{"compound": "NdP3O9", "space_group": "C2221", "system": "(110) surface, ending in NdO over 2 O, from the bulk band edges", "method": "r2SCAN", "remark": "4f levels left out", "EA [eV]": 0.63}
{"compound": "Sr3Ga4O9", "space_group": "P-1", "system": "Mg on Ga's site, site 2i at 0.39 0.17 0.8", "method": "HSE06", "remark": "further charges may be stable", "E_ZPL (electron capture, initial charge 0) [eV]": 3.73, "relaxation energy E_rel (electron capture, initial charge 0) [eV]": 1.38, "mean energy of the phonons coupled to electron capture by a center of charge 0 [meV]": 43, "lower bound on the Huang–Rhys factor S for electron capture in charge state 0": 32.0, "classical barrier for nonradiative electron capture in the 0 charge state [eV]": 0.99, "luminescence band maximum for radiative capture of an electron by the defect with charge 0 [eV]": 2.35}
{"compound": "m-ZrO2", "system": "substitutional yttrium on the zirconium site adjacent to substitutional calcium on the zirconium site", "method": "r2SCAN", "E(d = 4.56 Å) − E(nearest pair) for q = -3 (lowest found) [eV]": -0.09}
{"compound": "beta-Ga2O3", "space_group": "C2/m", "system": "Al on Ga's site next to Li on Ga's site", "method": "r2SCAN", "(+/0) charge transition level above the VBM [eV]": 0.27, "(0/-) charge transition level above the VBM [eV]": 0.62, "(-/2-) charge transition level above the VBM [eV]": 0.83}
{"compound": "tetragonal Ca4AsPO", "space_group": "I4mm, No. 107", "system": "interstitial hydrogen", "method": "r2SCAN with HSE06 band edges", "(+/-) charge transition level above the VBM [eV]": 1.12, "(+/-) charge transition level below the CBM [eV]": 0.91}
{"compound": "SrZnPF", "space_group": "P4/nmm", "system": "Zn vacancy", "method": "HSE06", "(2+/0) charge transition level above the VBM [eV]": 0.04, "(2+/0) charge transition level below the CBM [eV]": 1.67, "(0/2-) charge transition level above the VBM [eV]": 0.30, "(0/2-) charge transition level below the CBM [eV]": 1.41}
{"compound": "CrBr3", "space_group": "R-3", "method": "HSE06", "calculated monolayer band gap [eV]": 3.14}
{"compound": "hexagonal Sr3(BO3)P", "space_group": "P63/mmc, No. 194", "system": "antisite oxygen on the phosphorus sublattice, in the growth regime where the defect forms most readily", "method": "r2SCAN with HSE06 band edges", "E_form (EF at midgap) [eV]": 2.15}
{"compound": "Lu2O2(O2)", "space_group": "C2/m", "system": "(010) surface, ending in LuO2 over LuO2, from the bulk band edges", "method": "HSE06", "valence band maximum below the vacuum level [eV]": 5.71}
{"compound": "wurtzite InSb", "system": "substitutional magnesium on the indium site", "method": "DD-RSH-CAM", "(0/-) charge transition level above the VBM [eV]": 0.03, "(0/-) charge transition level below the CBM [eV]": 0.42, "experiment": "InSb (F-43m): defect level above the valence band 0.0099 eV (for Mg, acceptor)"}
{"compound": "hexagonal Sc2In", "space_group": "P63/mmc, No. 194", "system": "neutral scandium vacancy, under scandium-rich conditions, on the 2c site at fractional coordinates 1/3, 2/3, 0.25", "method": "r2SCAN", "ΔEf without atomic relaxation [eV]": 1.72, "ΔM_tot [μ_B]": -3.3}
{"compound": "ZnO", "system": "substitutional nitrogen on the oxygen site adjacent to substitutional indium on the zinc site", "method": "HSE06", "remark": "shallow levels aren't counted", "maximum stable defect charge q [e]": 1, "most negative stable charge state [e]": 0}
{"compound": "molybdenite (MoS2)", "space_group": "P63/mmc, No. 194", "system": "sulfur vacancy adjacent to substitutional carbon on the sulfur site", "method": "HSE06", "total spin moment for q = 0 [μ_B]": 0, "total spin moment for q = -1 [μ_B]": 1, "total spin moment for q = -2 [μ_B]": 2}
{"compound": "hexagonal SmZnTl(20-23)", "space_group": "P63/mmc, No. 194", "system": "terminated by half a layer of Sm over Zn", "method": "r2SCAN", "specific surface energy [J/m^2]": 1.10}
{"compound": "MoFe2B4", "space_group": "Immm", "system": "neutral B vacancy, site 4i at 0 0 0.43, B-rich", "method": "r2SCAN", "energy of formation [eV]": 0.65}
{"compound": "Ca2Sn", "space_group": "Pnma", "system": "interstitial H, in the growth that favours it most", "method": "r2SCAN with HSE06 band edges", "E_form (EF at midgap) [eV]": 0.58}
{"compound": "Pb3Ga3Ge2SbO14", "space_group": "P321", "system": "Pb migration by the vacancy mechanism, charge: 2, path: the easiest", "method": "r2SCAN on a learned potential's paths", "barrier height for migration [eV]": 1.78}
{"compound": "orthorhombic Sr3WN4", "space_group": "Pmn21, No. 31", "system": "antisite tungsten on the strontium sublattice, Wyckoff position 4b at (0.24, 0.33, 0.5)", "method": "HSE06", "remark": "further charges may be stable", "(+/0) charge transition level above the VBM [eV]": 2.83, "(+/0) charge transition level below the CBM [eV]": 0.30}
{"compound": "cubic Zr3Al3N", "space_group": "Fd-3m, No. 227", "system": "neutral aluminum vacancy, 16c site (0, 0, 0), under Al-rich conditions", "method": "r2SCAN", "energy of formation [eV]": 1.80}
{"compound": "α-Al2O3", "system": "substitutional yttrium on the aluminum site", "method": "r2SCAN with HSE06 band edges", "unpaired-spin count for q = +1": 1, "unpaired-spin count for q = 0": 0.00}
{"compound": "monoclinic Ag6Te2Se", "space_group": "C2/c, No. 15", "method": "r2SCAN+rVV10", "monolayer E_vac − E_VBM [eV]": 4.92, "χ (monolayer) [eV]": 4.75, "single-layer thickness (outermost atoms, center to center) [Å]": 4.60, "interlayer spacing in the crystal [Å]": 6.91, "shortest distance between atoms in adjacent layers [Å]": 3.31}
{"compound": "ScAg2", "space_group": "I4/mmm", "system": "(001) surface, ending in Ag over Sc", "method": "r2SCAN", "outward displacement of the outermost Ag atoms relative to the slab centre [Å]": 0.03}
{"compound": "tetragonal rutile SnO2", "system": "substitutional indium on the tin site adjacent to substitutional gallium on the tin site", "method": "PBE0", "(-/2-) charge transition level above the VBM [eV]": 1.75}
{"compound": "TiVO4", "space_group": "P21/c", "system": "(10-1) surface, ending in 2 O over TiV, from the bulk band edges", "method": "r2SCAN+U", "valence band maximum below the vacuum level [eV]": 6.85}